According to HSE, Al on Si's site in α-quartz SiO2 (space group P3221) (in its lowest form at each charge) (remark: the supercell may bias an open shell's anisotropy; not checked against measurements) has a dE_f/dε for biaxial strain in the (001) plane, tension positive, q = 0 of -39 meV/%, a strain derivative of the defect formation energy for uniaxial stress along [100] (tensile strain positive), charge state 0, minimum over defect orientations of -24 meV/% and a highest slope of formation energy vs. tensile strain among defect orientations, uniaxial stress along [100], charge 0 of -10 meV/%.

At the transition-state theory on r2SCAN+rVV10 level, the reaction Si-O + H2 → Si-H + H-O of one molecule with one Si-O bond in CH2-bridged OSG (SiCOH) with CH2 at 25% of the bridging sites (modeled as Si32C16O48H32) (site selected as typical, Si–O distance 1.63 Å, first shell of 4 O for the attacked Si and 2 Si for the leaving O, Si–O–Si = 128°) (remark: not checked against measurements; the glass is a bond-switching model; no tunnelling or back reaction) shows a log10 of the pre-exponential factor in s⁻¹ at 25 °C, including the zero-point contribution of 8.9, a log10(k/s⁻¹) at 400 °C, with the molecule already next to the bond of -11.8, a lg r at 400 °C (reaction frequency r per bond in s⁻¹, gas uptake equilibrated at 1 bar) of -13.7, a log10 of the pre-exponential factor in s⁻¹ at 400 °C, including the zero-point contribution of 8.9, a log10(k/s⁻¹) at 900 °C, with the molecule already next to the bond of -3.1 and a lg r at 900 °C (reaction frequency r per bond in s⁻¹, gas uptake equilibrated at 1 bar) of -5.0.

At the RPBE on r2SCAN+rVV10 geometries level, one Pt atom on free-standing graphene with a divacancy whose 4 rim atoms each carry one H (remark: the same calculation in r2SCAN+rVV10 missed its lab check; a lower state that displaces an atom of the sheet isn't counted) shows a maximum binding energy over all sites, relative to the free atom (positive = bound) of 1.82 eV and an energy change from an adatom on the pristine sheet to the most stable site of -0.73 eV.

According to one-shot HSE06 on r2SCAN+rVV10 orbitals and geometries, a free-standing (101) film of 3 cation layers cut from monoclinic (P21/c) Hf0.5Zr0.5O2 (Hf and Zr in alternate planes, bare) (remark: not checked against measurements; the film left that phase as it relaxed, and what it became depends on the search; the k-mesh can miss a band edge) has an ionization energy of the surface with the higher vacuum level of 8.90 eV, an ionization energy of the surface with the lower vacuum level of 8.84 eV, an electron affinity χ on the side with the higher vacuum level of 3.28 eV, a lower-vacuum-level-side electron affinity of 3.21 eV and a calculated band gap Eg (counting any surface states) of 5.63 eV.